When In on Al's site near the interface of amorphous Al2O3 on amorphous InGaZn4O7 (0.9 Å into the amorphous Al2O3 from interface 1, at a site bonded to 4 O) is calculated with TASK (remark: one site in one model; one charge is only metastable; the glass itself may hold the carrier; not converged with the cell's size; the same calculation in HSE06 missed its lab check), the +1/0 CTL referenced to the VBM of amorphous InGaZn$_{4}$O$_{7}$ is -0.76 eV. We ran r2SCAN on O_i point defect near the interface of a-HfO$_{2}$ on a-InGaZn$_{4}$O$_{7}$ (3.3 Å into the amorphous InGaZn4O7 from interface 1, bonded to 1 O + 2 Zn at charge 0, bonded to 1 Hf + 3 Zn at charge -2) (remark: one site in one model; the glass itself may hold the carrier; includes a wider rearrangement of the stack; the defect moves or rebonds away from this site; not converged with the cell's size; its depth differs with its charge; the same calculation in HSE06 missed its lab check) and found that its 0/-2 CTL referenced to the VBM of amorphous InGaZn$_{4}$O$_{7}$ is 0.50 eV.